{"formula": "bcc copper", "xc": "TM", "remark": "doubtful", "energy relative to the face-centred cubic (fcc) structure [meV per atom]": 32.75}